Computed values

[r2SCAN+rVV10] bare Nb(110) surface, etch step HF(g) → F (on 3 Nb) + H (on 3 Nb) (HF breaking its H-F bond), 1.23 nm² surface cell: zero-point correction to the adsorption energy before reaction = 0 eV, zero-point correction to the reaction energy (from the separated reactants to the product) = -0.03 eV
[r2SCAN+rVV10] 2×1-reconstructed Si(001), otherwise H-terminated, reaction B2H6(g) → BH3* + BH3(g) (dissociative adsorption; one BH3 stays on the C atom) at the two atoms of one dimer (bare Si and bare C), 2.36 nm² surface cell: zero-point correction to the adsorption energy before reaction = 0.02 eV
[r2SCAN+rVV10] SiO₂(101) surface (α-cristobalite) bearing 4.9 OH/nm² as single silanols, reaction O-H* + SiMe3Cl → O-SiMe2Cl* + CH4 (first ligand exchange), 1.63 nm² surface cell: zero-point correction to the adsorption energy before reaction = 0.03 eV
[r2SCAN+rVV10] Ge(100)-(2×1), with one OH and one H on each dimer, and every OH on the same side of the row, reaction O-H* + SiH2(NEt2)2 → O-SiH2(NEt2)* + HNEt2 (first ligand exchange), 1.28 nm² cell: zero-point correction to the adsorption energy before reaction = 0.03 eV, zero-point correction to the reaction energy (from the separated reactants to the separated products) = 0.03 eV